Calculated properties

When a shorted capacitor of polar (Pca21) Hf0.5Zr0.5O2 (111) between Ir(111) electrodes (10 cation planes thick, ordered alloy, fcc Ir strained to fit the film, abrupt single-domain model, polarization counted from cubic fluorite) is calculated with LDA on r2SCAN+rVV10 geometries (remark: the same calculation in r2SCAN+rVV10 missed its lab check; includes any change in the interface's bonding), the electron barrier with polarization pointing away from the electrode minus that with it pointing toward the electrode is -0.13 eV.
When the Pt(111)/wz-Al0.67Sc0.33N(0001)/Pt(111) heterostructure under short-circuit conditions (8 cation planes thick, ordered alloy with zigzag chains of the rarer cation, fcc Pt strained to fit the film, single domain, with 1/3 O added for each outermost cation at its top interface, at the bottom electrode) is calculated with PBEsol on r2SCAN+rVV10 geometries (remark: the same calculation in r2SCAN+rVV10 missed its lab check; an interface reacted; includes any change in the interface's bonding), the electron barrier with polarization pointing away from the electrode minus that with it pointing toward the electrode is -0.55 eV.
We ran PBEsol with a finer k-mesh on r2SCAN+rVV10 geometries on the short-circuited Mo(110)/Pca2_1-Hf0.5Zr0.5O2(001)/Mo(110) heterostructure (10 cation layers, ordered cation arrangement, mismatch taken up by straining the bcc Mo, abrupt interfaces, no domain walls, P = 0 taken at cubic fluorite) (remark: the same calculation in r2SCAN+rVV10 missed its lab check; includes any change in the interface's bonding) and found that its electron barrier with polarization pointing away from the electrode minus that with it pointing toward the electrode is 0.11 eV.
When a wurtzite-phase ZnO (0001) layer between two grounded W-terminated WN (0001) contacts (8 cation planes thick, NiAs-type WN strained to fit the film, single domain) is calculated with r2SCAN+rVV10 (remark: this method missed its lab check; an interface reacted; carriers spilled into the film in r2SCAN+rVV10, so barriers and fields reflect a pinned band edge, not the interface; includes any change in the interface's bonding), the electron barrier with polarization pointing away from the electrode minus that with it pointing toward the electrode is 1.56 eV and the effective screening length λ is 0.089 angstrom.
We ran RPBE on r2SCAN+rVV10 geometries on (001)-oriented polar orthorhombic Hf0.5Zr0.5O2 (space group Pca2_1) between short-circuited tantalum-terminated TaN(111) electrodes (8 cation planes thick, ordered alloy, rock-salt TaN strained to fit the film, abrupt single-domain model, polarization counted from cubic fluorite, with 1/2 H added for each outermost cation at its top interface, at the bottom electrode) (remark: the same calculation in r2SCAN+rVV10 missed its lab check; an electrode reconstructed; includes any change in the interface's bonding) and found that its electron barrier with polarization pointing away from the electrode minus that with it pointing toward the electrode is -0.76 eV.
We ran RPBE on r2SCAN+rVV10 geometries on a shorted capacitor of wurtzite Al0.67Sc0.33N (0001) between Mo(110) electrodes (8 cation planes thick, ordered alloy with zigzag chains of the rarer cation, bcc Mo strained to fit the film, abrupt single-domain model, with Ru in place of the metal of the electrode's first plane at its top interface, at the bottom electrode) (remark: the same calculation in r2SCAN+rVV10 missed its lab check; an electrode reconstructed; includes any change in the interface's bonding) and found that its electron barrier with polarization pointing away from the electrode minus that with it pointing toward the electrode is -0.28 eV.
When a short-circuited RuAl(001)/Ga0.67Sc0.33N(0001)/RuAl(001) capacitor with a wurtzite film and Al-terminated electrodes (abrupt-interface single-domain slab with 8 cation planes, minority cations forming ordered zigzag chains, film lattice imposed in plane on CsCl-type RuAl) is calculated with PBEsol with a finer k-mesh on r2SCAN+rVV10 geometries (remark: the same calculation in r2SCAN+rVV10 missed its lab check; includes any change in the interface's bonding), the electron barrier with polarization pointing away from the electrode minus that with it pointing toward the electrode is 0.20 eV.
When a shorted capacitor of polar (Pca21) Hf0.5Zr0.5O2 (001) between Ti-ended TiN(111) electrodes (8 cation planes thick, ordered alloy, rock-salt TiN strained to fit the film, abrupt single-domain model, polarization counted from cubic fluorite, with W in place of all the outermost cations and 1 O added for each outermost cation at its top interface, at the top electrode) is calculated with PBEsol on r2SCAN+rVV10 geometries (remark: the same calculation in r2SCAN+rVV10 missed its lab check; sensitive to spin; includes any change in the interface's bonding), the electron barrier with polarization pointing away from the electrode minus that with it pointing toward the electrode is -0.09 eV.
When a shorted capacitor of polar (Pca21) Hf0.5Zr0.5O2 (001) between W(110) electrodes (8 cation planes thick, ordered alloy, bcc W strained to fit the film, abrupt single-domain model, polarization counted from cubic fluorite, with Sr in place of all the outermost cations and 1 O removed for each outermost cation at its top interface, at the bottom electrode) is calculated with TASK on r2SCAN+rVV10 geometries (remark: the same calculation in r2SCAN+rVV10 missed its lab check; includes any change in the interface's bonding), the electron barrier with polarization pointing away from the electrode minus that with it pointing toward the electrode is -0.19 eV.
When a wurtzite-phase Al0.86Sc0.14N (0001) layer between two grounded Mo-terminated MoN (0001) contacts (abrupt-interface single-domain slab with 8 cation planes, minority cations forming ordered zigzag chains, film lattice imposed in plane on NiAs-type MoN) is calculated with r2SCAN+rVV10 (remark: this method missed its lab check; includes any change in the interface's bonding), the electron barrier with polarization pointing away from the electrode minus that with it pointing toward the electrode is -0.59 eV and the effective screening length λ is -0.021 angstrom.
We ran PBEsol with a finer k-mesh on r2SCAN+rVV10 geometries on polar o-phase (Pca21) Hf0.5Zr0.5O2(001) with IrAl(110) top and bottom contacts shorted together (ferroelectric: ordered alloy, 8 cation layers, single domain, electrodes: CsCl-type IrAl strained to the ferroelectric, interfaces: abrupt, polarization reference: cubic fluorite) (remark: the same calculation in r2SCAN+rVV10 missed its lab check; includes any change in the interface's bonding) and found that its electron barrier with polarization pointing away from the electrode minus that with it pointing toward the electrode is -0.24 eV.
We ran TASK on r2SCAN+rVV10 geometries on a shorted capacitor of polar (Pca21) HfO2 (001) between Pt(111) electrodes (8 cation planes thick, fcc Pt strained to fit the film, abrupt single-domain model, polarization counted from cubic fluorite) (remark: the same calculation in r2SCAN+rVV10 missed its lab check; the electrode is strained by up to 6.2%; an electrode reconstructed; includes any change in the interface's bonding) and found that its electron barrier with polarization pointing away from the electrode minus that with it pointing toward the electrode is -0.57 eV.
When a shorted capacitor of polar (Pca21) Hf0.5Zr0.5O2 (001) on Ti-ended TiN(111) and under Mo(110) (8 cation planes thick, ordered alloy, rock-salt TiN and bcc Mo strained to fit the film, abrupt single-domain model, polarization counted from cubic fluorite, at the bottom electrode) is calculated with spin-polarized r2SCAN+rVV10 on geometries relaxed without spin (remark: the same calculation in r2SCAN+rVV10 missed its lab check; includes any change in the interface's bonding), the electron barrier with polarization pointing away from the electrode minus that with it pointing toward the electrode is 0.61 eV.
When a shorted capacitor of polar (Pca21) Hf0.5Zr0.5O2 (111) between Ru(0001) electrodes (6 cation planes thick, ordered alloy, hcp Ru strained to fit the film, abrupt single-domain model, polarization counted from cubic fluorite, with Pt in place of the metal of the electrode's first plane at its top interface, at the top electrode) is calculated with PBEsol with a finer k-mesh on r2SCAN+rVV10 geometries (remark: the same calculation in r2SCAN+rVV10 missed its lab check; includes any change in the interface's bonding), the electron barrier with polarization pointing away from the electrode minus that with it pointing toward the electrode is 0.21 eV.
When a short-circuited Ru(0001)/wurtzite AlN(0001)/Ru(0001) capacitor (8 cation planes thick, hcp Ru strained to fit the film, abrupt single-domain model, with 1/3 N removed for each outermost cation at its top interface, at the top electrode) is calculated with PBEsol on r2SCAN+rVV10 geometries (remark: the same calculation in r2SCAN+rVV10 missed its lab check; a band edge may be pinned at the Fermi level; includes any change in the interface's bonding), the electron barrier with polarization pointing away from the electrode minus that with it pointing toward the electrode is 1.74 eV.
When polar o-phase (Pca21) Hf0.5Zr0.5O2(001) with RuAl(110) top and bottom contacts shorted together (8 cation planes thick, ordered alloy, CsCl-type RuAl strained to fit the film, abrupt single-domain model, polarization counted from cubic fluorite, with 1/2 F added for each outermost cation at its top interface, at the bottom electrode) is calculated with PBEsol on r2SCAN+rVV10 geometries (remark: the same calculation in r2SCAN+rVV10 missed its lab check; includes any change in the interface's bonding), the electron barrier with polarization pointing away from the electrode minus that with it pointing toward the electrode is -0.02 eV.